First-principles data

CuSe3O9 (Cc) by HSE06 hybrid DFT -> sizes of the largest moments within atomic spheres (Cu) 0.78 μB
Ba<sub>2</sub>CuTeS<sub>5</sub> (No. 36) by HSE06 hybrid DFT -> sizes of the largest moments within atomic spheres (Cu) 0.40 μB, sizes of the largest moments within atomic spheres (S) 0.12 μB
Au<sub>3</sub>(AsF<sub>6</sub>)<sub>2</sub>F<sub>6</sub> (No. 14) by HSE06 hybrid DFT -> sizes of the largest moments within atomic spheres (Au) 0.61 μB
MnPo<sub>2</sub>O<sub>6</sub> (No. 14) by HSE06 hybrid DFT -> sizes of the largest moments within atomic spheres (Mn) 2.61 μB
K2VTe3O12 (R-3m) by HSE06 hybrid DFT -> sizes of the largest moments within atomic spheres (V) 0.78 μB
KWF<sub>6</sub> (No. 71) by HSE06 hybrid DFT -> sizes of the largest moments within atomic spheres (W) 0.44 μB
C<sub>14</sub>H<sub>16</sub>CuN<sub>8</sub>O<sub>10</sub> (No. 2) by HSE06 hybrid DFT -> sizes of the largest moments within atomic spheres (Cu) 0.75 μB
NiV<sub>3</sub>O<sub>8</sub> (No. 1) by HSE06 hybrid DFT -> sizes of the largest moments within atomic spheres (Ni) 1.68 μB, sizes of the largest moments within atomic spheres (V) 0.74 μB
Sr<sub>2</sub>FePuO<sub>6</sub> (No. 14) by HSE06 hybrid DFT -> sizes of the largest moments within atomic spheres (Fe) 4.03 μB, sizes of the largest moments within atomic spheres (Pu) 2.98 μB
Na<sub>3</sub>CeBr<sub>6</sub> (No. 146) by HSE06 hybrid DFT -> sizes of the largest moments within atomic spheres (Ce) 0.99 μB
SrBi<sub>15</sub>Ti<sub>12</sub>O<sub>48</sub> (No. 1) by HSE06 hybrid DFT -> sizes of the largest moments within atomic spheres (O) 0.21 μB
TlMoH2Br8 (P-1) by HSE06 hybrid DFT -> sizes of the largest moments within atomic spheres (Mo) 1.34 μB, sizes of the largest moments within atomic spheres (Tl) 0.19 μB, sizes of the largest moments within atomic spheres (Br) 0.10 μB
YNi<sub>2</sub>Sb (No. 194) by HSE06 hybrid DFT -> sizes of the largest moments within atomic spheres (Ni) 0.33 μB
Ag3Hf2F14 (P-1) by HSE06 hybrid DFT -> sizes of the largest moments within atomic spheres (Ag) 0.67 μB
Li<sub>5</sub>IrO<sub>6</sub> (No. 12) by HSE06 hybrid DFT -> sizes of the largest moments within atomic spheres (Ir) 0.82 μB, sizes of the largest moments within atomic spheres (O) 0.20 μB
Ba3Ti20O40 (C2/m) by HSE06 hybrid DFT -> sizes of the largest moments within atomic spheres (Ti) 0.58 μB
Cu<sub>2</sub>ScO<sub>4</sub> (No. 15) by HSE06 hybrid DFT -> sizes of the largest moments within atomic spheres (Cu) 0.70 μB
TlAg<sub>2</sub>CeBr<sub>6</sub> (No. 146) by HSE06 hybrid DFT -> sizes of the largest moments within atomic spheres (Ce) 0.99 μB
Rb<sub>2</sub>Cu<sub>2</sub>MnCl<sub>6</sub> (No. 12) by HSE06 hybrid DFT -> sizes of the largest moments within atomic spheres (Mn) 4.48 μB
AgHg<sub>5</sub>O<sub>6</sub> (No. 2) by HSE06 hybrid DFT -> sizes of the largest moments within atomic spheres (Ag) 0.45 μB, sizes of the largest moments within atomic spheres (O) 0.14 μB
Fe(SeO<sub>4</sub>)F (No. 2) by HSE06 hybrid DFT -> sizes of the largest moments within atomic spheres (Fe) 4.08 μB
KPbMn<sub>2</sub>Br<sub>8</sub> (No. 147) by HSE06 hybrid DFT -> sizes of the largest moments within atomic spheres (Mn) 4.33 μB, sizes of the largest moments within atomic spheres (Pb) 0.11 μB
Mn<sub>3</sub>Fe<sub>2</sub>Nb(PO<sub>4</sub>)<sub>6</sub> (No. 1) by HSE06 hybrid DFT -> sizes of the largest moments within atomic spheres (Fe) 3.46 μB, sizes of the largest moments within atomic spheres (Mn) 3.32 μB
CoFe(PO4)F (Cc) by HSE06 hybrid DFT -> sizes of the largest moments within atomic spheres (Fe) 3.44 μB, sizes of the largest moments within atomic spheres (Co) 2.65 μB